First-principles data

CH<sub>3</sub>CH(CH<sub>3</sub>)N(ads) on CoSi<sub>2</sub>(111) with Si termination was studied in rev-vdW-DF2 (remark: this method missed its lab check), where its formation energy referenced to gas-phase CH<sub>4</sub>, NH<sub>3</sub> and H<sub>2</sub> equals 2.00 eV.
Within HSE06 (relaxed in HSE06), interstitial F in amorphous In-Ga-Zn oxide (In:Ga:Zn = 1:2:1) (at a site where it rests at charge -1 as a fluoride ion, with F bonded to Ga at 2.11 Å, Zn at 2.12 Å, Ga at 2.34 Å, In at 2.49 Å, Fermi level at the conduction band minimum, against ½F2) (remark: a learned potential made the glass; not checked against measurements; one site in one model) is found to have a formation energy of the defect in the -1 charge state of -3.01 eV.
Within optB88-vdW//rev-vdW-DF2, adsorbed NH<sub>2</sub> on Ni/Si-terminated NiSi(111) (remark: the same calculation in rev-vdW-DF2 missed its lab check) is found to have a formation energy w.r.t. NH<sub>3</sub>(g) + H<sub>2</sub>(g) of -1.08 eV.
the CH<sub>3</sub>C(O)O adsorbate on Mo(110) was studied in rev-vdW-DF2 (remark: this method missed its lab check), where its formation energy referenced to gas-phase CH<sub>4</sub>, H<sub>2</sub>O and H<sub>2</sub> equals 0.14 eV.